Calculated properties

Task: estimate the r²SCAN+rVV10 result for the reaction Si3H8(g) → Si2H5* + SiH3* (dissociative adsorption; Si2H5 goes to the Ge rest atom and SiH3 to the Ge adatom) at an adatom and the nearest rest atom (bare Ge and bare Ge) on clean Ge(111)-(2×2) adatom reconstruction (cell cross-section 1.66 nm² parallel to the surface).
Answer: TS bond distance Si-Ge, shorter of the two bonds formed in the reaction 2.68 angstrom, distance between Si and Ge at the transition state, the longer of two bonds the reaction forms 2.82 angstrom, R(Si-Si) in the transition-state geometry, bond broken 2.58 angstrom and lower bound on the magnitude of the imaginary frequency at the transition state 173 1/cm

Task: estimate the rev-vdW-DF2 result for Ta(CH3)(NH)* on the N-terminated ε-TaN(10-11) surface.
Answer: d_N–H of the adsorbed species 1.03 angstrom

Q: What does harmonic transition-state theory on optB88-vdW//rev-vdW-DF2 give for the reaction Ni(EtCp)2* → Ni(EtCp)* + (EtCp)* on Ni/Si-terminated NiSi(111) precovered with 2.6 N(CH3)2 per nm² (1.54 nm² of surface per periodic cell) (remark: the same calculation in rev-vdW-DF2 missed its lab check on clean surfaces' barriers; a lower path may have been missed; only an estimate, as no saddle converged; may be too fast, as any rise to the separated fragments isn't counted)?
A: The log10 of the forward rate constant in s⁻¹ at 200 °C is -1.8, the log10 of the forward rate constant in s⁻¹ at 300 °C is 0.8 and the log10 of the forward rate constant in s⁻¹ at 400 °C is 2.6.

Task: estimate the DFT (r2SCAN) result for an In atom (bonded to 5 O; 3.78 Å from the defect) at interstitial H (charge +1; as a hydroxyl; nearest metals Zn at 2.4 Å, Ga at 2.5 Å, In at 2.7 Å, Zn at 2.8 Å and Zn at 2.9 Å) in amorphous multicomponent oxide with In, Ga and Zn cations in a mole ratio of 1:2:1 (remark: such values missed their lab check, which had only other elements; a learned potential made the glass).
Answer: ¹¹⁵In quadrupolar coupling constant C_Q 297 MHz and electric field gradient asymmetry parameter 0.62